Simulation summary

Crystal; Space group; Functional; Result
orthorhombic PtAu₂Zn₄; Cmmm; r²SCAN; "main component V_zz of the EFG tensor at Pt -7.37 ×10²¹ V/m²; Pt-site field-gradient asymmetry parameter 0.65; main component V_zz of the EFG tensor at Au 12.1 ×10²¹ V/m²; Au-site field-gradient asymmetry parameter 0.35; Au NQCC (absolute value) 160 MHz; highest-frequency Au NQR line 81.4 MHz"
monoclinic Ca₄Pt₂Zn₃; C2/m; r²SCAN; "main component V_zz of the EFG tensor at Pt 18.6 ×10²¹ V/m²; Pt-site field-gradient asymmetry parameter 0.43"